Simulation summary

r2SCAN gives Ca4IrGa12 (space group Im-3m) a R at λ = 450 nm of 63 %, a R at λ = 550 nm of 61 %, a R at λ = 633 nm of 65 % and a R at λ = 650 nm of 67 %. r2SCAN gives SrAgIn (space group Imm2) a R at λ = 450 nm of 60 %, a R at λ = 550 nm of 64 %, a R at λ = 633 nm of 63 % and a R at λ = 650 nm of 62 %. r2SCAN+rVV10 gives Y4BiSb2As (space group P2/m) a R at λ = 450 nm of 36 %, a R at λ = 550 nm of 38 %, a R at λ = 633 nm of 39 % and a R at λ = 650 nm of 39 %. r2SCAN gives Zr3Ru (space group P4/mmm) a R at λ = 450 nm of 55 %, a R at λ = 550 nm of 55 %, a R at λ = 633 nm of 55 % and a R at λ = 650 nm of 54 %. r2SCAN predicts that TaPt8 (space group I4/mmm) has a R at λ = 450 nm of 62 %, a R at λ = 550 nm of 58 %, a R at λ = 633 nm of 63 % and a R at λ = 650 nm of 64 %. r2SCAN gives Zr3Cu2Al7 (space group R-3m) a R at λ = 450 nm of 55 %, a R at λ = 550 nm of 57 %, a R at λ = 633 nm of 56 % and a R at λ = 650 nm of 56 %. r2SCAN gives Ni5CuGe3 (space group P63/mcm) a R at λ = 450 nm of 39 %, a R at λ = 550 nm of 44 %, a R at λ = 633 nm of 47 % and a R at λ = 650 nm of 48 %. r2SCAN predicts that CrFe5 (space group Cmmm) has a R at λ = 450 nm of 59 %, a R at λ = 550 nm of 59 %, a R at λ = 633 nm of 60 % and a R at λ = 650 nm of 60 %.